| Compound | Functional | Remark | Activation energy for adatom hopping on the upper terrace [eV] | Ledge diffusion barrier, hopping at the foot of the step [eV] | Interlayer hopping barrier E_a, upper step edge → lower terrace [eV] | Excess energy of the hop-down transition state over the terrace-hop transition state [eV] | Step-down diffusion barrier via atomic exchange, relative to the upper-edge site [eV] | Ehrlich–Schwöbel barrier via atomic exchange (saddle-point energy at the step minus that on the terrace) [eV] |
|---|---|---|---|---|---|---|---|---|
| one Nb adatom at the A step of Os(0001), the step with a square microfacet | r²SCAN+rVV10 | this method missed its lab check on barriers | 0.555 | 1.111 | 1.034 | 0.698 | 0.915 | 0.579 |